Computed values

[r2SCAN] HfNiBC (P4/nmm, #129): principal EFG component V_zz at the Hf site = -3.16 ×10²¹ V/m², (V_xx − V_yy)/V_zz at the Hf site = 0.00, modulus of the hafnium nuclear quadrupole coupling e²Qq/h = 258 MHz, frequency of the uppermost Hf NQR line = 55.2 MHz, principal EFG component V_zz at the Ni site = 2.84 ×10²¹ V/m², (V_xx − V_yy)/V_zz at the Ni site = 0.00
[r2SCAN] ScZrFeSi2 (C2/m, #12): largest on-site spin moment (sphere-integrated) = 2.00 μ_B